Simulation summary

Q: What does CCSD(T)//ωB97X-D3(BJ) give for the gas-phase dissociative ionization e⁻ + c-C4H3F5 → C4H3F4⁺ (SMILES F[C]1CC(F)C1(F)F) + F + 2 e⁻ (parent molecule: 1,1,2,2,3-pentafluorocyclobutane)?
A: The thermodynamic energy threshold E_thr at 0 K is 13.68 eV.

Q: What does HSE06 give for oxygen vacancy near the a-ZrO2/a-Al2O3 interface (3-coordinated site (all Zr) in amorphous ZrO2, 0.6 Å away from interface 1) (remark: one site in one model)?
A: The net spin magnetic moment in charge state +2 is 0.00 μB and the minimum Zr–Zr distance across the vacancy (q = +2) is 3.68 Å.

Task: estimate the r2SCAN result for Sc on Li's site in ferroelectric LiNbO3 in R3c.
Answer: distance between Sc and its nearest neighbor O in the +2 charge state 2.05 Å and off-centre displacement of the Sc atom at charge +2 0.04 Å

Task: estimate the r2SCAN result for Zr_Mg-doped MgZnO2 (Pmc21) at 6.25% site fraction, 1.3×10²¹ Zr/cm³ (chemically ordered alloy, periodic neutral impurities, r2SCAN lattice of the undoped host, spin-orbit coupling neglected) (remark: the same calculation in HSE06 missed its lab check).
Answer: calculated E_g(doped) − E_g(undoped), taken between host-like band edges -0.049 eV

Task: estimate the ωB97M-V without VV10//ωB97X-D3(BJ) result for gaseous Cr(CO)5(OH2) (name: aquapentacarbonylchromium) (remark: not checked against measurements).
Answer: mean static electronic polarizability volume α′ 17.7 Å3

Q: What does LDA on r2SCAN+rVV10 geometries give for a free-standing (001) film of 6 cation layers cut from antipolar orthorhombic (Pbca) ZrO2 (indexed on a 10.1 × 5.3 × 5.1 Å cell, bare, doped with 2 La for Zr and 1 O vacancy per 53 Å² cell, dopants in the second cation layer) (remark: not checked against measurements)?
A: The La doping energy ΔE with uptake of La2O3 (hexagonal) and release of ZrO2 (monoclinic) is -0.407 eV per La and the dopant-induced shift in the vacuum-level step ΔE_vac (dopant side minus far side) is 1.19 eV.

Q: What does HSE06 give for the C interstitial in rhombohedral MoS2 (remark: a lower state may be missing; this method missed its lab check)?
A: The maximum stable charge state is 0.00 e.

Task: estimate the r2SCAN+rVV10//rev-vdW-DF2 result for the decomposition of surface-bound MoCl4 to surface-bound MoCl3 and Cl on Si-terminated Mo3Si(110) bearing an Cl precoverage of 7.4 per nm² (lateral cell area: 1.35 nm²) (remark: the same calculation in rev-vdW-DF2 missed its lab check on clean surfaces' barriers; the layer rearranges into a higher form than its reference, and a lower one may exist; any barrier to entering the layer is left out).
Answer: apparent activation energy relative to the gas-phase reactant -0.08 eV